ligand-exchange pathway from RhCl(CO)2 + AlI3 to RhI(CO)2 + AlClI2 in the gas phase | ωB97M-V//ωB97X-D3(BJ) (remark: not checked against measurements) | ΔH_rxn at 298 K -40.0 kJ mol⁻¹ | Gibbs free energy of reaction at 100 °C and 1 bar -43.6 kJ mol⁻¹ | Gibbs free energy of reaction at 200 °C and 1 bar -44.7 kJ mol⁻¹ | Gibbs free energy of reaction at 300 °C and 1 bar -45.8 kJ mol⁻¹ | Gibbs free energy of reaction at 400 °C and 1 bar -46.9 kJ mol⁻¹
wurtzite Zn0.67Mg0.33O with 16.7% Be on the cation sublattice, stress-free, one quasi-random Zn24Mg16Be8O48 cell, lowest unconstrained path found for polarization reversal in 48 formula units | GGA-PBEsol (remark: not checked against measurements) | polarization reversal barrier 41.8 meV per formula unit
parallel bilayer of GaS on H-MoTe2 in AbA CaaC stacking, sites lettered from the bottom, anions in capitals, strained to a common lattice | r²SCAN+rVV10 (remark: not checked against measurements) | VBM energy at K with the top-side vacuum level set to zero -5.041 eV | contribution of layer 1 from the bottom to the valence band maximum 100 % | contribution of layer 2 from the bottom to the valence band maximum 0.00 % | E_C(K) − E_vac,top -3.915 eV | CBM weight on layer 1 from the bottom 100 % | CBM weight on layer 2 from the bottom 0.00 %
Cu_i in amorphous SiO2, charge +1, Fermi level at mid-gap, mean over cells' lowest sites | r²SCAN (remark: not checked against measurements; a learned potential made the glass) | solution energy relative to bulk Cu 2.04 eV | solution energy relative to a free Cu atom -1.86 eV
gas-phase ion-pair formation e⁻ + TaF5(PMe3) → TaF4(PMe3)⁺ + F⁻ + e⁻ | B2GP-PLYP-D3(BJ)//ωB97X-D3(BJ) (remark: not checked against measurements) | minimum energy thermochemically required for the reaction at 0 K 8.89 eV
reaction Mo(EtCp)2* + O* → Mo(cyclo[C(CH2CH2)CHCHCHCH])(EtCp)* + OH* on Mo(110) | RPBE//rev-vdW-DF2 | ΔE‡ from the separately adsorbed reactants 1.66 eV
loss of H⁺ from C2H2O4 to give C2HO4⁻ in water, ligand, in any protonation state: oxalate | r²SCAN-D4/SMD//B3LYP-D4 with 12 explicit outer waters (remark: the method's mean absolute error on like measurements is 2.0 log units) | pKa value at 25 °C -0.2
AlN (space group P63mc), ordered alloy with In on 1 of 8 Al sites, wurtzite structure, neutral Al7InN8 cell of symmetry P3m1, in tension along [0001], other stresses relaxed | r²SCAN | transverse strain along [2-1-10] at 14% tensile strain -1.5 % | transverse strain along [2-1-10] at 15% tensile strain -1.5 %
wurtzite GaN with Sc on 25% of the cation sites, (0001) film at +1% biaxial strain, one quasi-random Ga36Sc12N48 cell | GGA-PBEsol (remark: not checked against measurements) | lattice parameter a 3.301 angstrom | c-axis lattice parameter 5.149 angstrom
aqueous cleavage of the Ge-Ge bond of Ge(OH)2-Ge on an edge of a ten-atom cage cut from germanium and capped with H, as on a (100) face (a cluster model of germanium) by HF, 3 further explicit waters, etchant at 1 mol/L, associative path | ωB97M-V/SMD//B3LYP-D4 (remark: this method missed its lab check; in ωB97M-V/SMD it lies below a neighboring minimum, so is no barrier from that side) | Gibbs free energy of TS3 (H transfer) relative to the separated reactants at 25 °C 119.9 kJ mol⁻¹ | ΔG‡ of TS4 (H transfer) measured from the separated reactants at 25 °C 120.6 kJ mol⁻¹
Cr:ZrO2 in the antipolar Pbca phase, 12.5 cation% Cr, with compensating V_O on 3.12% of O sites, stress-free, one quasi-random Zr28Cr4O62 cell | r²SCAN (remark: not checked against measurements) | relative energy with respect to the ferroelectric Pca2_1 phase 0.6 meV per formula unit
otherwise H-covered 4H-SiC(0001) with bilayer steps, reaction SiCl4(g) → SiCl3* + Cl* (dissociative adsorption; SiCl3 goes to the C atom and Cl to the Si atom) at an atom of a step's edge and the lower terrace's nearest (bare C and bare Si), 2.62 nm² cell | r²SCAN+rVV10 | TS distance between the Si and C atoms that become bonded 3.31 angstrom | TS distance between the Cl and Si atoms that become bonded 2.37 angstrom | TS bond length of the Si–Cl bond that is cleaved 2.18 angstrom | lower bound on the TS imaginary frequency 100 cm^-1
bare NiAl(110), surface Al atom (bonded to 6 Ni and 4 Al, and to O of the adsorbate; 0.1 Å above the adsorbate-free surface's top heavy atom; one of 2 alike) beside intact adsorbed HCHO, coverage 1.08 per nm² | r²SCAN on r²SCAN+rVV10 geometries | ground-state partial charge on Al from Bader analysis 1.78 e | Al Bader charge (core-hole state, incl. hole charge) 0.47 e
the reaction Ta(CH3NCH2)(N(CH3)2)* → Ta(N(CH3)2)* + CH3NCH2* on Si-terminated TaSi2(10-12) | RPBE//rev-vdW-DF2 (remark: the saddle has no imaginary mode on a rigid slab; the barrier may be too low, as DFT didn't follow the whole path) | energy barrier for the surface reaction from the adsorbed initial state 1.05 eV
Σ99 (771)[1-10] symmetric tilt grain boundary in diamond-cubic Si | r²SCAN (remark: a lower structure may exist; may depend on the cell's size) | site-to-nucleus distance of the largest interstitial site 2.72 angstrom
monoclinic zirconium dioxide, point defect Ti_Zr, charge +1, spin 1/2, about C1 symmetry, nucleus: O with 3 Zr at 2.04 to 2.17 Å, 2.77 Å from the atom with the most spin | r²SCAN on HSE06 geometries (remark: a lower, rearranged state exists; in a test radical the isotropic part was over 25% off the all-electron value) | isotropic hyperfine interaction with the oxygen-17 nucleus -8.20 MHz | electron–nuclear dipolar coupling constant T for ¹⁷O (A∥ = A_iso + 2T) -8.00 MHz
glassy InGaZnO4, In atom (bonded to 6 O at 2.11 to 2.32 Å), defect-free, quenched sample 3 | r²SCAN (remark: such values missed their lab check, which had only other elements; a learned potential made the glass) | C_Q(¹¹⁵In) -178 MHz | quadrupolar asymmetry 0.52
reaction MoOCl4* + Si* → MoOCl3* + SiCl* on Si-terminated hexagonal MoSi2(10-11) | optB88-vdW//rev-vdW-DF2 (remark: the same calculation in rev-vdW-DF2 missed its lab check) | ΔE‡ from the separately adsorbed reactants 0.68 eV
interstitial C at the (211) twin boundary in θ-CuAl2, 2.71 solute atoms per nm² | LAK + Landauer transport (remark: the same calculation in r2SCAN missed its lab check on pure metals' clean boundaries; may include another fault beside the boundary; the solute changed the boundary's structure; may not be converged) | excess specific resistance relative to the clean boundary 0.207 fΩ m² | Sharvin-corrected specific resistance 1.16 fΩ m² | mean electron reflection probability 51.8 % | Landauer conductance per unit area 0.4488 ×10¹⁵ S/m²
reaction Al(N(CH3)2)2* + TiCpCl3* → Al(N(CH3)2)2Cl* + TiCpCl2* on Al-terminated γ-TiAl(110) | rev-vdW-DF2 (remark: this method puts whole depositions too far uphill) | reaction energy for separately adsorbed reactants and products -1.18 eV
gas-phase PbS2 fragmenting into PbS and atomic sulfur | r²SCAN-D4//ωB97X-D3(BJ) (remark: not checked against measurements) | bond dissociation energy (BDE) at 0 K 1.92 eV
amorphous TiO2 with 4.1 OH/nm², reaction O-H* + HfCl4 → O-HfCl3* + HCl at a full inhibitor layer of ethanol (bound by EtOH + OH* → C2H5O* + H2O; 4.1 per nm²), less one molecule per cell,, 1.46 nm² cell, gas at 10 Pa | transition-state theory on HSE06-D3(BJ)//r²SCAN+rVV10 (remark: not checked against measurements; from a constrained structure, not a true saddle; one patch of a glass that a learned potential made; the products lie above the transition state; with estimated vibrations) | log10 of net reaction events per site per second at 150 °C, disregarding competing reactions 0.8 | log10 of net reaction events per site per second at 250 °C, disregarding competing reactions 3.5 | log10 of net reaction events per site per second at 350 °C, disregarding competing reactions 4.1
phenol adsorbed on bare Co(0001), coverage 1.19 per nm², intact | r²SCAN+rVV10 | E_def(surface) 0.20 eV | E(adsorbate in adsorbed geometry) − E(relaxed free adsorbate) 0.98 eV | adsorbate-slab interaction energy, excluding deformation energies -2.97 eV | nonlocal correlation contribution to the adsorption energy (dispersion) -0.74 eV
reaction SiF3(CH3) + NH2OH → CH4 + SiF3(ONH2) in aqueous solution, undissociated molecules at 1 mol/L in pure water, no explicit solvent | LC-ωPBE-D3(BJ)/SMD//B3LYP-D4 (remark: checked against only a few measurements) | Gibbs free energy change for the reaction at 25 °C -55.3 kJ mol⁻¹
amorphous 3:1:2 indium-gallium-zinc oxide, O atom (bonded to 2 In and 1 Zn at 1.98 to 2.21 Å), defect-free, quenched sample 1 | r²SCAN with semicore states (remark: such values missed their lab check; a learned potential made the glass) | ¹⁷O NMR quadrupolar coupling parameter C_Q 3.74 MHz
a 5-layer stack of MoS2 in AbA CaC AbA BcB CbC stacking, sites lettered from the bottom, anions in capitals | r²SCAN+rVV10 (remark: not checked against measurements) | Γ-point valence band edge referenced to the upper vacuum level -5.561 eV | contribution of layer 1 from the bottom to the valence band maximum 2 % | contribution of layer 2 from the bottom to the valence band maximum 13 % | contribution of layer 3 from the bottom to the valence band maximum 35 % | contribution of layer 4 from the bottom to the valence band maximum 39 % | contribution of layer 5 from the bottom to the valence band maximum 10 %
α-cristobalite SiO2(101) with 4.9 Si-CH3 per nm², N atom (in C2H6N; bonded to 2 C, and to C of the surface) of reacted Sn(NMe2)4 (split into C7H21N3Sn (with CH3 from the slab, with no bond to the surface) and C2H6N (on Si)), coverage 0.61 per nm² | r²SCAN on r²SCAN+rVV10 geometries (remark: other products may be lower) | ground-state partial charge on N from Bader analysis -1.15 e | N Bader charge (core-hole state, incl. hole charge) -1.16 e | adsorbate Bader electron gain in the core-hole state (overstates charge transfer) 0.34
bare TiN(100), MoO2Cl2 adsorbed on a full inhibitor layer of pyrrole (bound by pyrrole → C4H4N* + ½ H2; 3.9 per nm²), 1.78 nm² cell | transition-state theory on rev-vdW-DF2//r²SCAN+rVV10 (remark: not checked against measurements; the inhibitors move aside, over an unknown barrier; with estimated vibrations) | Arrhenius activation energy E_a,des for desorption of the intact molecule, T = 400 °C 1.55 eV | log10(k_des/s⁻¹) for molecular desorption at 250 °C 4.2 | log10(k_des/s⁻¹) for molecular desorption at 400 °C 7.5 | log10(k_des/s⁻¹) for molecular desorption at 550 °C 9.6
acid dissociation [Fe(C2O4)(H2O)4]⁺ ⇌ [Fe(C2O4)(OH)(H2O)3] + H⁺ in water, ligand, in any protonation state: oxalate | LC-ωPBE-D3(BJ)/SMD//B3LYP-D4 with no outer waters and a literature proton hydration energy (remark: the same calculation in ωB97M-V/SMD missed its lab check; the method's mean absolute error on like measurements is 4.1 log units) | pKa value at 25 °C 0.3
clean α-Al2O3(0001), surface Al atom (bonded to 3 O, and to I of the adsorbate; 0.4 Å above the adsorbate-free surface's top heavy atom; one of 3 alike) beside reacted TiI4 (split into I3Ti (on Al and O) and I (on Al)), coverage 0.73 per nm² | PBEsol ΔSCF on r²SCAN+rVV10 geometries (remark: its lab check passed, but had no case like this; its calibration, in a metal, may not carry over; other products may be lower) | Al 2p3/2 binding energy (referenced to the vacuum level of the adsorbate-free surface, calibrated to one measured line) 78.81 eV
dissociative ionization of gaseous HfF2(NH2) to HfF2⁺ + NH2 + 2e⁻ by electron impact | ωB97M-V//ωB97X-D3(BJ) (remark: not checked against measurements) | minimum energy thermochemically required for the reaction at 0 K 12.09 eV
the gas-phase dissociative ionization e⁻ + SnH3(tBu) → SnH3 + tBu⁺ + 2 e⁻ | r²SCAN-D4//ωB97X-D3(BJ) (remark: not checked against measurements) | minimum energy thermochemically required for the reaction at 0 K 8.94 eV